DFT results

MACE-MPA-0 (machine-learned potential) predicts that palladium platinum selenide (PdPtSe4) (No. 14) (remark: doubtful: the cell and its end members may not have kept one structure) has an energy of mixing from PdSe2 and PtSe2 in the Pa-3 structure of -3.100 meV/atom.